Computed values

crystal; system; method; remark; result
Si vacancy near the interface of SiO2 on Si(001) under 1.5% biaxial tension; site with 4 bonded Si neighbours, 2.1 Å into Si from interface 1; r2SCAN meta-GGA; "one site in one model; the defect moves or rebonds away from this site; includes a wider rearrangement of the stack; its rebonding leaves an atom further out short of a bond; the same calculation in HSE06 missed its lab check"; U_eff (q = 0) 0.49 eV
O interstitial near the amorphous HfO₂/amorphous In₂O₃ interface; charge-dependent bonding (+2: 2 In + 1 O, -2: 4 In), 1.4 Å within a-In₂O₃ from interface 1; r2SCAN meta-GGA; "one site in one model; not converged with the cell's size; the same calculation in HSE06 missed its lab check"; U_eff (q = -1) -0.71 eV